First-principles data

formula; space group; method; calculated band gap by G0W0, before the exciton [eV]
LiGaS2 (lithium gallium disulfide); #122; G0W0 from r2SCAN, before the exciton; 4.97
monazite-type anhydrous calcium sulfate; -; G0W0 from r2SCAN, before the exciton; 9.76
Li6ZrWO8; #3; G0W0 from r2SCAN, before the exciton; 5.75
karrooite (magnesium dititanate); -; G0W0 from r2SCAN, before the exciton; 4.92
CaBe2N2; #140; G0W0 from r2SCAN, before the exciton; 3.42
H2SiO2; #92; G0W0 from r2SCAN, before the exciton; 11.07
NaAlS2; #140; G0W0 from r2SCAN, before the exciton; 5.25
BaBeSi2O6; #4; G0W0 from r2SCAN, before the exciton; 8.50
Cs3SbS3; #160; G0W0 from r2SCAN, before the exciton; 4.36
TiP2S6; Fdd2; G0W0 from r2SCAN, before the exciton; 2.62
RbGeH3 (rubidium germyl); #11; G0W0 from r2SCAN, before the exciton; 4.33
BaSi5PN9; #8; G0W0 from r2SCAN, before the exciton; 6.02
zinc-blende cadmium(II) sulfide; #216; G0W0 from r2SCAN, before the exciton; 2.36
LiZn2AlS4; #82; G0W0 from r2SCAN, before the exciton; 4.71
KGeCl3 (potassium trichlorogermanate); #11; G0W0 from r2SCAN, before the exciton; 6.01
LiMg2AlF8; #35; G0W0 from r2SCAN, before the exciton; 12.95
LiLa2VO6; #148; G0W0 from r2SCAN, before the exciton; 3.28
LiBePO4 (lithium beryllium phosphate); #7; G0W0 from r2SCAN, before the exciton; 10.18
LaNb3O6; Cm; G0W0 from r2SCAN, before the exciton; 2.05
ordered inverse spinel dimagnesium titanate; -; G0W0 from r2SCAN, before the exciton; 6.08
NaGeCl3; Pnma; G0W0 from r2SCAN, before the exciton; 6.08
MgGa2S4; I-4; G0W0 from r2SCAN, before the exciton; 4.57
CdSb2O6; #162; G0W0 from r2SCAN, before the exciton; 4.10
Sc4(SO4)5(S2O3); #1; G0W0 from r2SCAN, before the exciton; 6.73